First-principles data

crystal	symmetry	system	method	remark	ionization potential [eV]	experiment
BiSbTe₃	R3̄m, #166	sheet, 1 ML	r2SCAN+D3(BJ)	doubtful	5.3	-
CdHg₄Se₄Te	Imm2, #44	(010)-oriented surface, 4.5 Å thick	PBE+D3(BJ)	-	5.3	-
silica	Cc, #9	(010)-oriented surface, 8.8 Å thick	HSE06@PBE	-	8.0	SiO2 (amorphous): ionisation energy = 9.4 eV
MoSeTe	R3m, #160	sheet, 3-layer-thick film	PBE+D3(BJ)	doubtful	5.5	-
bismuth oxytelluride	I4/mmm, #139	(101)-oriented surface, 11.4 Å thick	PBE	-	4.1	-
Ge₃Si	P6₃mc, #186	(101̄0)-oriented surface, H-terminated 10.4 Å slab	LDA	-	4.5	-
Hf₂N₂O	C2/c, #15	(001)-oriented surface, 4.8 Å thick	LDA	-	2.9	-
HgZnTe2	P3m1	(11-20) surface, 6.8 Å film	PBE	-	5.3	-
wurtzite ZnS	P63mc	(10-10) surface, 13.1 Å film	PBE	-	6.0	ZnS (phase not stated): ionisation energy = 7.5 eV (photothreshold)
BiSi₂TaO₈	I4̄m2, #119	(100)-oriented surface, 10.3 Å thick	HSE06@PBE	-	7.5	-
Cd₂ZnSTe₂	P3m1, #156	(112̄0)-oriented surface, 6.5 Å thick	PBE	-	5.3	-
BiSb₃Se₃Te₃	Cm, #8	sheet, 2-layer-thick film	HSE06@PBE	doubtful	5.3	-
Bi₄TeS₅	-	sheet	PBEsol	-	6.4	-
CdHfO3	R3c	(11-20) surface, 8.3 Å film	r²SCAN	-	6.5	-
HZO	Pc, #7	(010)-oriented surface, 15.1 Å thick	SCAN	-	7.4	-
Cd2STe	R3m	(11-20) surface, 8.9 Å film	rSCAN	-	5.9	-
cesium oxide	R3̄m, #166	(112̄0)-oriented surface, 6.4 Å thick	PBE0@PBE	-	3.7	-
GeSiO₄	P2₁, #4	(001)-oriented surface, 21.1 Å thick	HSE06@PBE	-	9.5	-
tetragonal hafnium oxide	-	(100)-oriented surface, 3.5 Å thick	LDA	-	6.3	-
AlBN2	Cm	(010) surface, 6.8 Å film	PBEsol	-	4.7	-
MgBrI	P3m1	sheet, 2 layers	PBE+D3(BJ)	doubtful	6.2	-
lead selenide	-	(001) film, ~9 Å thick, outermost Pb replaced by Ge	HSE06@PBE	-	5.5	-
InGaAsSb	P3m1, #156	(112̄0)-oriented surface, 4.4 Å thick	PW91	-	5.1	-
In₂SbBi	R3m, #160	(112̄0)-oriented surface, 7.2 Å thick	PBE	-	4.4	-